Computed values

| formula | case | theory | remark | result |
|---|---|---|---|---|
| a free-standing (001) film of 7 cation layers cut from polar orthorhombic (Pca21) Hf0.5Zr0.5O2 | polar axis c, Hf and Zr in alternate planes, bare, faces named by its polarization as cut | r²SCAN+rVV10 | not checked against measurements; the film left that phase as it relaxed, and what it became depends on the search; the k-mesh can miss a band edge | ionisation energy (polarization's positive face) 7.45 eV; ionisation energy (polarization's negative face) 7.35 eV; electron affinity (polarization's positive face) 3.31 eV; electron affinity (polarization's negative face) 3.22 eV; theoretical band gap (counting any surface states) 4.14 eV |
| freestanding ZrO₂ membrane with (001) faces and 3 cation layers, derived from the polar oIII polymorph (Pca2_1) | [001] polar axis, 1×2 in-plane supercell, 1 extra O²⁻ on the positive surface and 1 missing from the negative surface per 53 Å² | HSE06 on r²SCAN+rVV10 geometries | not checked against measurements; it may have no barrier to the lower form; only metastable; the k-mesh can miss a band edge | ionisation energy (polarization's positive face) 8.59 eV; ionisation energy (polarization's negative face) 7.82 eV; electron affinity (polarization's positive face) 4.14 eV; electron affinity (polarization's negative face) 3.38 eV; theoretical band gap (counting any surface states) 4.45 eV |
| a free-standing (010) film of 6 cation layers cut from monoclinic (P21/c) HfO2 | at +3% biaxial strain, bare | one-shot HSE06 on r²SCAN+rVV10 orbitals and geometries | this method missed its lab check; the k-mesh can miss a band edge | ionisation energy (from the bulk band edge, mean of both faces) 8.98 eV |
| freestanding anatase-phase (I41/amd) TiO₂ nanosheet with (001) faces and 6 cation layers | pristine surface | HSE06 on r²SCAN+rVV10 geometries | this method missed its lab check; the k-mesh can miss a band edge | ionisation energy (from the bulk band edge, mean of both faces) 7.92 eV |